Simulation summary

| Crystal | Symmetry | System | Functional | Remark | Result |
|---|---|---|---|---|---|
| ionizing collision of an electron with a free AlH(PH₃) molecule producing Al(PH₃) + H⁺ + 2e | - | - | CCSD(T)//ωB97X-D3(BJ) | not checked against measurements | thermochemical threshold at 0 K 16.61 eV |
| amorphous InGaZnO₄ | - | O atom (bonded to 1 In and 2 Ga; 3.78 Å from the defect) at interstitial H (charge -1; as H on metal; nearest metals Zn at 1.7 Å, In at 1.8 Å, Zn at 2.8 Å, In at 2.8 Å and Ga at 2.9 Å) | LAK on r2SCAN geometries | such values missed their lab check; a learned potential made the glass; usually not the lowest form at this charge | C_Q (e²qQ/h) of ¹⁷O 4.17 MHz |
| polar orthorhombic (Pca21) ZrO2 with Y on 6.25% of the cation sites and Ta on 6.25% of the cation sites | - | stress-free, one quasi-random Zr28Y2Ta2O64 cell, uniform polarization reversal through the tetragonal structure | DFT (LDA) | the same calculation in r2SCAN+rVV10 missed its lab check; real films switch at far lower fields | intrinsic Ec from the steepest slope of the path (forward) 9.9 MV/cm; intrinsic coercive field for backward switching, from the steepest slope of the energy path 10.0 MV/cm |
| CaCoSi | P4/nmm, No. 129 | r2SCAN structure | r2SCAN + Boltzmann transport with a constant mean free path | this method missed its lab check; without dispersion, so weakly bound layers or chains may lie too far apart | weak-field ordinary Hall coefficient at 295 K with the magnetic field along the a axis 3.74 ×10⁻¹⁰ m³/C; initial slope dρ_H/dB of the ordinary Hall resistivity at 295 K for B ∥ c (negative if electron-like) 2.19 ×10⁻¹⁰ m³/C; directional mean of the ordinary Hall coefficient for ωcτ ≪ 1 at 295 K (RH < 0 for electrons) 3.22 ×10⁻¹⁰ m³/C |
| bare (0001) surface of α-Al₂O₃ | - | top Al atom (originally bonded to 3 O) carrying 1 CF3COO (the surface has 1 H on its O atoms), 1.37 nm² cell | r2SCAN+rVV10 | - | q_Bader(Al) 2.59 e; Σq_Bader over the ligands -0.90 e; outward relaxation of the Al atom 0.41 angstrom; bond length from the Al atom to its nearest bonded surface atom 1.72 angstrom; residual coordination number of the Al atom to the surface 3 |
| breaking of the Si-N bond in a cluster model of SiCN, Si(CH₃)(OH)₂-NHSiH₃, on reaction with F⁻ in the aqueous phase | - | 3 further explicit waters, etchant at 1 mol/L, associative path | PBE0-D3(BJ)/SMD//B3LYP-D4 | this method missed its lab check; the change with temperature is unreliable; ωB97M-V's Si-N barriers are far below those from measured etch rates | log10(k_Eyring/s⁻¹) per bond at 80 °C with 1 mol/L etchant -0.1 |
| gaseous MoH2CpI | - | - | ωB97M-V//ωB97X-D3(BJ) | - | ground-state multiplicity 1 |
| gas-phase dissociation ZnMe(NHtBu) → ZnMe + NHtBu | - | - | ωB97M-V//ωB97X-D3(BJ) | not checked against measurements | bond cleavage energy at 0 K 3.38 eV |
| clean (110) surface of GaAs | - | surface Ga atom (bonded to 3 As, and to C of the adsorbate; 0.1 Å below the adsorbate-free surface's top heavy atom) beside reacted InMe3 (split into C2H6In (on As) and CH3 (on Ga)), coverage 0.74 per nm² | r2SCAN+rVV10 | other products may be lower | shortest Ga-As bond distance 2.45 angstrom; length of the longest gallium–arsenic bond 2.55 angstrom; gallium–carbon bond distance to the adsorbate 1.97 angstrom |
| MoSi₂ | I4/mmm, No. 139 | freestanding 2.96-nm-thick (101)-oriented thin film, 30 atomic layers, both faces Si-terminated and cut 0.99 Å above the next Mo layer | DFT (r2SCAN) | this method missed its lab check on elements' work functions | Φ 5.08 eV |
| Al₃Sc | Pm3̄m, No. 221 | sulfur atom occupying an aluminum lattice site | LAK + defect scattering theory | not checked against measurements | residual resistivity per atomic percent in the dilute limit 18.4 μΩ cm per at.% |
| the reaction CH3CH2CH2* → CH3CHCH2* + H* on Si-terminated tetragonal WSi2(112) | - | - | optB88-vdW//rev-vdW-DF2 | the same calculation in rev-vdW-DF2 missed its lab check; the barrier may be too low, as DFT didn't follow the whole path | activation energy from the adsorbed reactant 1.78 eV |
| dangling bond of Ge3≡Ge• type near the Ge(001)/Al₂O₃ interface | - | 0.7 Å into the Ge from interface 1, the upper (001) face of Ge against Al2O3, total charge +1, reaction: Ge-H + H on an anion → bare Ge + H2 | hybrid DFT (HSE06) | one path at one site in one model; the atom ends bonded to another, not bare; an end point may not be fully relaxed; not checked against measurements | barrier height for the reverse reaction 1.39 eV |
| Rh₂Si | Pnma, No. 62 | interstitial silicon, Si-Si dumbbell on Si's site, lowest such form found | PBEsol + dilute-defect thermodynamics with r2SCAN vibrations | not checked against measurements | log10 of the equilibrium defect site fraction (per lattice site) at 400 °C, on-stoichiometry -28.1; log10 ceq (per lattice site) at 400 °C, Rh-rich by 0.2 at.% -34.0; log10 ceq (per lattice site) at 400 °C, Si-rich by 0.2 at.% -18.4 |
| OH-terminated α-quartz SiO₂(0001) with 9.7 geminal OH groups per nm² | - | ordered monolayer of the aminosilane C8H21NSi (O-H* + R-SiMe2(NMe2) → O-SiMe2R* + HNMe2, R = butyl), 3.25 molecules per nm², 2 per cell | BEEF-vdW on rev-vdW-DF2 geometries | not checked against measurements | monolayer formation energy per molecule from the uncoated substrate and the vapor (negative values favorable) -0.24 eV |
| surface reaction SiH₄* → SiH₃* + H* on the silicon-terminated (111) face of C54-phase TiSi₂ at an initial CH₃CH(CH₃)O coverage of 4.4 per nm² | - | 1.36 nm² cell | rev-vdW-DF2 | this method missed its lab check on clean surfaces' barriers; the layer has a lower arrangement that the search missed; the surface itself rearranges; counts from the reactant's rearranged layer; the top may be too high, as its layer is in a higher form than the reactant's; the search may have missed a lower arrangement of the layer; the clean surface's value is doubtful; it binds differently on the clean surface | transition-state energy relative to that on the clean surface, both referenced to the gas phase 0.88 eV |
| bare Pt(111) slab | - | reaction C5H14NSi* + H2 → SiMe3(NMe2) + H* at a full inhibitor layer of (dimethylamino)trimethylsilane (bound by SiMe3(NMe2) → SiC5H14N* + ½ H2; 1.8 per nm²), 1.67 nm² cell | rev-vdW-DF2//r2SCAN+rVV10 | r2SCAN+rVV10 missed its lab check on layers' densities and losses | activation energy Ea referenced to the adsorbed state 0.30 eV; ΔETS (vs. separated reactants) 0.26 eV; largest barrier from any local minimum along the path 0.76 eV; reaction energy before product desorption, relative to the separated reactants -0.49 eV; energy of the separated products relative to the separated reactants 0.50 eV; gaseous product desorption energy 0.99 eV |
| bare (100) face of W | - | one impact of a neutral 8 eV He atom, incident along the normal, on a line that passes 1.45 Å from W at the top and 1.70 Å from W at the top, slab at 0 K, at the moment of the greatest force on the projectile | DFT (r2SCAN) | not checked against measurements; one trajectory, not a mean | potential energy relative to the slab at rest and the projectile at infinity 6.27 eV |
| dissociation of adsorbed CH₂N into adsorbed CH₂ and N on the Co/Si-terminated CoSi(100) surface | - | - | r2SCAN+rVV10//rev-vdW-DF2 | the same calculation in rev-vdW-DF2 missed its lab check; the slab's lower magnetic state isn't used | activation energy from the adsorbed reactant 1.37 eV |
| the gas-phase ion-pair formation e⁻ + SiCpH2 → SiH2⁺ + Cp⁻ + e⁻ | - | - | CCSD(T)//ωB97X-D3(BJ) | not checked against measurements | thermochemical threshold at 0 K 9.34 eV |
| gas-phase reaction Ru(PhEt)(dmbd) → Ru(dmbd) + PhEt | - | PhEt: ethylbenzene, dmbd: 2,3-dimethylbutadiene | PBE0-D3(BJ) | - | shortest Ru-C bond length to the leaving ligand in the reactant 2.193 angstrom; longest Ru-C bond length to the leaving ligand in the reactant 2.216 angstrom; cumulative Wiberg-Mayer bond order of the leaving ligand to the remaining fragment 1.84; q_Bader(leaving ligand) in the reactant -0.19 e; electronic bond dissociation energy without fragment relaxation 340 kJ mol⁻¹ |
| bare, unpassivated NiSi(010) (space group No. 62, Pnma setting, b shortest) | - | Ga atom (in CH3Ga; bonded to C, and to 2 Ni and 2 Si of the surface) of reacted GaMe3 (split into CH3Ga (on Ni and Si) and 2 × CH3 (on Si)), coverage 0.89 per nm² | PBEsol ΔSCF on r2SCAN+rVV10 geometries | not checked against measurements; the thin slab distorts; the surface is metastable, as it has a lower form; other products may be lower | core-level Ga 2p3/2 binding-energy shift (relative to Ga bonded to 3 C in gaseous GaMe3, after adding the adsorbate-free surface's work function) -2.17 eV |
| amorphous TiO₂ surface bearing 4.1 OH groups per nm² | - | reaction O-H* + Hf(MeCp)2Me2 → O-Hf(MeCp)Me2* + MeCpH (Hf(MeCp)2Me2 = dimethylbis(methylcyclopentadienyl)hafnium), 1.46 nm² cell, gas at 10 Pa | transition-state theory on optB88-vdW//r2SCAN+rVV10 | r2SCAN+rVV10 missed its lab check on sticking probabilities; an upper limit; one patch of a glass that a learned potential made; with estimated vibrations | log10 of the net rate per site in s⁻¹ at 150 °C, ignoring competing reactions 0.0; log10 of the net rate per site in s⁻¹ at 250 °C, ignoring competing reactions 0.8; log10 of the net rate per site in s⁻¹ at 350 °C, ignoring competing reactions 0.3; log10 of the net rate per site in s⁻¹ at 450 °C, ignoring competing reactions -0.1 |
| aqueous species Fe(NO₃)(H₂O)₅²⁺ | - | pentagonal bipyramidal, sextet, ligand bound by 2 O; ligand, in any protonation state: nitrate | B3LYP-D4/C-PCM with 12 explicit outer waters | - | average Fe–O bond distance to the ligand 2.298 angstrom; average Fe–O distance to the coordinated water molecules 2.056 angstrom; hydrogen-bond number NHB (donor: solute, acceptor: outer waters) 10; number of hydrogen bonds donated to the solute by outer-shell water molecules 1 |
| amorphous HfO2 on amorphous SiO2 | - | Si atom (bonded to 1 H at 1.46 Å and 3 O at 1.60 to 1.64 Å; bonded to the added H; 1.0 Å into the amorphous SiO2 from the interface) at interstitial H (charge -1; 2.3 Å into the amorphous SiO2 from the interface) in a stack | PBEsol ΔSCF on HSE06 geometries | atoms' shifts narrowly missed their lab check; one small model of the interface; the frozen core made Si's shifts 12% too large in test molecules | Si 2p core-level shift relative to the same atom in the defect-free structure -1.29 eV; initial-state part of the defect-induced Si 2p BE shift (same atom, with vs. without the defect) -1.24 eV; final-state component of the Si 2p CLS vs. the same atom in the defect-free cell -0.05 eV |
| intergranular diffusion of oxygen along the Σ5(210)[001] symmetrical tilt boundary of bcc molybdenum | - | - | DFT (r2SCAN) | this method missed its lab check; the saddle lies below the minimum in this method, so it's no true barrier | activation energy difference relative to bulk diffusion, along the easiest direction 0.85 eV; difference between grain-boundary and bulk activation energies plus segregation energy (lowest-barrier direction) -1.82 eV |
| β-Si₃N₄ | - | carbon atom occupying a silicon lattice site, charge -2, C1 symmetry, atom: the defect's C, with 3 N and 1 Si as neighbours | DFT (r2SCAN) | the defect has a further local mode, which wasn't calculated | single-atom spring constant k_max along the stiffest direction with all other atoms clamped 31.3 eV/Å²; intermediate principal value of the onsite force-constant tensor Φii (all other atoms clamped) 23.2 eV/Å²; self-force constant along the softest principal axis with the rest of the lattice frozen 20.6 eV/Å² |
| otherwise hydrogen-covered GaN(0001) surface | - | reaction NH3(g) + C2H5* → NH2* + C2H6(g) (exchange with a surface group; the molecule's H atom bonds to the surface group's C atom, and the rest of the molecule stays on the surface) at a surface Ga atom, H on three top atoms in four, a neighbouring Ga bears H, 1.05 nm² cell | transition-state theory on RPBE//r2SCAN+rVV10 | not checked against measurements | log rate (base 10, s⁻¹ per free site) with the gas at 1 Torr as the initial state, at 700 °C -1.4; log rate (base 10, s⁻¹ per free site) with the gas at 1 Torr as the initial state, at 900 °C -0.7; log rate (base 10, s⁻¹ per free site) with the gas at 1 Torr as the initial state, at 1100 °C -0.2; common logarithm of the rate constant in s⁻¹ for the adsorbed reactant to cross the barrier at 700 °C 3.6; common logarithm of the rate constant in s⁻¹ for the adsorbed reactant to cross the barrier at 900 °C 5.2; common logarithm of the rate constant in s⁻¹ for the adsorbed reactant to cross the barrier at 1100 °C 6.2 |
| bare TiN(100) slab | - | MoF6 adsorbed on a full inhibitor layer of ethanol (bound by EtOH → C2H5O* + ½ H2; 6.7 per nm²), less one molecule per cell,, 1.78 nm² cell, gas at 10 Pa | transition-state theory on r2SCAN+rVV10 | not checked against measurements; with estimated vibrations | log10 θ_mol,eq (fractional, non-reactive) at 400 °C 0.0 |
| amorphous Mo35Al65 | - | melt-quenched, atoms at rest | PBEsol + Kubo-Greenwood | the same calculation in r2SCAN missed its lab check on glasses; a learned potential made the glass | resistivity at 0 K 242 μΩ·cm |
| Al(Me-amd)(C2H5) adsorbed on Al/Ni-terminated NiAl(110) | - | Me-amd: N,N'-dimethylacetamidinate | rev-vdW-DF2 | - | Bader charge on the adsorbate (net) 0.43 e; work function change upon adsorption at one adsorbate per 0.94 nm² -1.39 eV; harmonic ν_max of the adsorbate 3037 1/cm |
| Ba-doped polar orthorhombic HfO₂ (Pca2₁) with Ba on 3.12% of cation sites and charge-compensating vacancies on 1.56% of O sites | - | (111) film at 0% biaxial strain, one quasi-random Hf31BaO63 cell, single domain, axis 1 the long one and 3 along the polarization as counted from fluorite | DFT (r2SCAN) | not checked against measurements | C11 364 GPa; C22 379 GPa; C33 383 GPa; C23 122 GPa; C13 104 GPa; C12 134 GPa |